Simulation summary

Task: estimate the SevenNet-0+D3(BJ) (machine-learned potential) result for N substituting for O (site 1 of 4) in ScAlTa2O8 (Imm2) (1 in 24).
Answer: substitutional energy 5.06 eV

Q: What does DFT-LDA give for a Bi-for-Ge substitution (Bi_Ge) in GeSnO₄ (Cmmm, No. 65) (1/4 substitution) (remark: doubtful: it includes the strain energy of another functional's geometry)?
A: The substitutional energy is 3.78 eV.

Q: What does PET-OMat-S (machine-learned potential) give for a Mn-for-Co substitution (Mn_Co) in costibite CoSbS (1/8 substitution)?
A: The substitutional energy is 0.34 eV.

Q: What does DFT-LDA give for a Sn-for-Al substitution (Sn_Al) in fluorite-type CuAl₂ (1/16 substitution) (remark: doubtful: it includes the strain energy of another functional's geometry)?
A: The substitutional energy is 0.59 eV.

Task: estimate the PET-OMat-S (machine-learned potential) result for a Zr-for-Th substitution (Zr_Th) in ThB₆ (Pm3̄m, No. 221) (1/4 substitution).
Answer: substitutional energy 2.30 eV

Q: What does DFT (PBE) give for Sb substituting for Sn (8-fold site) in shandite-type Ni3Sn2S2 (R-3m) (1 in 8) (remark: doubtful: it includes the strain energy of another functional's geometry)?
A: The substitutional energy is 0.35 eV.

Q: What does DFT (PBE) give for Au substituting for Cd in CdZnSe2 (R3m) (1 in 7)?
A: The substitutional energy is 1.94 eV.

Q: What does DFT (PBE) give for a Nb-for-Ta substitution (Nb_Ta) in ReTa (Cmmm, No. 65) (1/16 substitution) (remark: doubtful: it includes the strain energy of another functional's geometry)?
A: The substitutional energy is 0.09 eV.

Task: estimate the DFT-LDA result for an I-for-S substitution (I_S) in ZnGeCS (I2₁2₁2₁, No. 24) (1/8 substitution) (remark: doubtful: it includes the strain energy of another functional's geometry).
Answer: substitutional energy 2.12 eV

Q: What does r2SCAN+SOC give for a Ta-for-Nb substitution (Ta_Nb) in sulvanite-type NbCu₃S₄ (1/4 substitution)?
A: The substitutional energy is -0.03 eV.

Q: What does DFT (PBEsol) give for a N-for-O substitution (N_O) (site 2 of 3) in Ir₃RhO₈ (Cmmm, No. 65) (1/16 substitution)?
A: The substitutional energy is 1.79 eV.

Q: What does PET-OMat-S (machine-learned potential) give for an Au-for-Ge substitution (Au_Ge) (next to 1 Se and 5 Te) in Sn₄Ge₂Se₃Te₃ (Pm, No. 6) (1/4 substitution)?
A: The substitutional energy is 0.36 eV.